When CuAlSSe [Cc] is calculated with r²SCAN, the V/N is 19.9 Å³ per atom. When Ba4Ti2PtO10 [Cmce] (uniaxial strain ∥ [010]: +1%) is calculated with GGA-PBE (remark: doubtful), the direction-averaged hole mass mh (harmonic mean) is 2.365 mₑ. We ran GGA-PBE on ordered PbZr0.5Ti0.5O3 [Pmm2] and found that its distance from titanium to the furthest atom in its first coordination sphere is 2.057 Å. When Sn2SSe [Pmn21] (-2% biaxial strain in the (010) plane) is calculated with HSEsol, the theoretical VBM–CBM gap is 0.65 eV. When yttrium orthoaluminate (YAlO3) [P3m1] is calculated with PBE+U, the direction-averaged hole mass mh (harmonic mean) is 1.325 mₑ. When ordered AlAs0.875Sb0.125 [Pm] (uniaxially strained by +2.4% along [010], zero transverse strain) is calculated with MACE-MPA-0 (machine-learned potential), the E_strain is 5.035 meV per atom and the uniaxial stress (+ tensile, − compressive) is 2.735 GPa. When CrMnB8 [C2/m] (uniaxial strain ∥ [100]: -1.2%) is calculated with GGA-PBE, the magnetization M is 0.06 μB per atom. When ordered Cd0.5Zn0.5S [P-4m2] (uniaxial strain ∥ [100]: -3%) is calculated with MACE-MPA-0 (machine-learned potential), the lowest Γ-point phonon frequency excluding acoustic modes (imaginary reported as negative) is 65.40 cm^-1.